Computed values

SrLuInBr6 [#149] by DFT (PBE) => magnetic moment 0.00 μ_B/atom
CsLiSiF6 [P3m1] by r2SCAN0 => magnetic moment 0.00 μ_B/atom
LiMo2O4 [#10] by r2SCAN+U => magnetic moment 0.00 μ_B/atom
RbMnMoF6 [#216] by DFT (PBE) => magnetic moment 0.22 μ_B/atom
Rb2HfF6 (rubidium hexafluorohafnate(IV)) [#148] by PBE0 => magnetic moment 0.00 μ_B/atom
LaRu2Si2 [#139] by DFT (PBE) => magnetic moment 0.00 μ_B/atom
Gd3CuO6 [#36] by DFT (r2SCAN) => magnetic moment 1.90 μ_B/atom
KBeH3 [#139] by DFT (r2SCAN) => magnetic moment 0.00 μ_B/atom
Na3Mo2Br9 [Cm] by r2SCAN+rVV10 => magnetic moment 0.43 μ_B/atom
K4Fe3RuO8 [#81] by DFT (r2SCAN) => magnetic moment 0.00 μ_B/atom
NaUVO6 [P3] by DFT (r2SCAN) => magnetic moment 0.00 μ_B/atom
LiCuMnSe2 [#11] by DFT (r2SCAN) => magnetic moment 0.00 μ_B/atom